Computed values

HSE06 hybrid DFT gives the (010) facet of Au2SnBi2 (space group P2_1/m, #11) (4.3-Å-thick slab) (remark: doubtful: it includes the strain energy of another functional's geometry) a surface energy of 0.25 J/m2.

HSE06 hybrid DFT predicts that the (001) facet of Li2CuSn2 (space group I4_1/amd, #141) (9.6-Å-thick slab) (remark: doubtful: it includes the strain energy of another functional's geometry) has a surface energy of 1.07 J/m2.

HSE12 gives the (001) facet of V2Pt (space group I4/mmm, #139) (11.8-Å-thick slab) (remark: doubtful: it includes the strain energy of another functional's geometry) a surface energy of 3.60 J/m2.

DFT (PBEsol) gives the (11-20) facet of ordered Hf2CSi0.5Ge0.5 (space group P-6m2, #187) (6.5-Å-thick slab) (remark: doubtful: the cell's symmetry or starting geometry may have kept it from a lower structure) a surface energy of 2.42 J/m2.

DFT (PBEsol) predicts that the (11-20) surface of LaIrNi2 (space group R3m) (6.3 Å film) has a surface energy of 1.80 J/m2.

r2SCAN meta-GGA gives the (10-10) facet of Sc4PtNi2Au (space group R-3m, #166) (5.3-Å-thick slab) a surface energy of 1.46 J/m2.

MACE-MPA-0 (machine-learned potential) gives the (100) surface of BaIn2Ga2 (space group I4/mmm) (4.7 Å film) a surface energy of 0.50 J/m2.

DFT (PBEsol) predicts that the (010) facet of MgZn2O3 (space group Cc, #9) (14.5-Å-thick slab) has a surface energy of 1.22 J/m2.

DFT (PBEsol) predicts that the (001) facet of LaRhBN (space group P4/nmm, #129) (7.5-Å-thick slab) has a surface energy of 1.05 J/m2.

PET-OMat-S (machine-learned potential) predicts that the (010) facet of TaNb2W2Si10 (space group Fmmm, #69) (8.0-Å-thick slab) has a surface energy of 2.01 J/m2.

vdW-DF3-opt1 predicts that the (010) facet of IrBiP (space group P2_1/c, #14) (9.4-Å-thick slab) (remark: doubtful: it includes the strain energy of another functional's geometry) has a surface energy of 1.25 J/m2.

HISS gives the (100) facet of WPt5 (space group Cmmm, #65) (5.8-Å-thick slab) (remark: doubtful: it includes the strain energy of another functional's geometry) a surface energy of 2.52 J/m2.

HSE06 hybrid DFT gives the (10-11) facet of Pt2Sn5 (space group R-3m, #166) (11.7-Å-thick slab) (remark: doubtful: it includes the strain energy of another functional's geometry) a surface energy of 0.55 J/m2.

r2SCAN meta-GGA predicts that the (110) facet of MgInSnBi (space group P4mm, #99) (12.2-Å-thick slab) (remark: doubtful: the cells may differ in a second way, such as a distortion that only some of them made, so their differences needn't come from the stated change) has a surface energy of 0.36 J/m2.

LAK gives the (010) facet of PbHfO3 (lead hafnium oxide) (space group P2_1/m, #11) (6.9-Å-thick slab) (remark: doubtful: it includes the strain energy of another functional's geometry) a surface energy of 0.82 J/m2.

MS0 gives the (001) surface of Ti3VC3 (space group Cmcm) (10.8 Å film) (remark: doubtful: it includes the strain energy of another functional's geometry) a surface energy of 1.81 J/m2.

PET-OMat-S (machine-learned potential) gives the (10-10) surface of NiGaF6 (space group R-3) (4.2 Å film) a surface energy of 0.34 J/m2.

PET-OMat-S (machine-learned potential) predicts that the (001) facet of ordered Mg0.5Zn0.5O (space group I4_1/amd, #141) (8.5-Å-thick slab) has a surface energy of 0.69 J/m2.

r2SCAN meta-GGA predicts that the (10-10) facet of Ca3PdAl3Ge2 (space group P-62m, #189) (6.0-Å-thick slab) has a surface energy of 1.19 J/m2.

DFT (PBEsol) predicts that the (110) facet of YTaO4 (yttrium orthotantalate) (space group I4_1md, #109) (7.3-Å-thick slab) has a surface energy of 0.96 J/m2.

DFT-LDA gives the (10-10) facet of ScAgGe (space group P-62m, #189) (7.9-Å-thick slab) (remark: doubtful: it includes the strain energy of another functional's geometry) a surface energy of 1.55 J/m2.

r2SCAN meta-GGA gives the (110) surface of Ta8Ni (space group I4/mmm) (13.5 Å film) a surface energy of 2.78 J/m2.

DFT-LDA predicts that the (10-10) facet of MgPd3Cu2 (space group P-3m1, #164) (3.7-Å-thick slab) (remark: doubtful: it includes the strain energy of another functional's geometry) has a surface energy of 2.25 J/m2.

HISS predicts that the (100) facet of NpPd2Ge2 (space group I4/mmm, #139) (4.1-Å-thick slab) (remark: doubtful: it includes the strain energy of another functional's geometry) has a surface energy of 1.27 J/m2.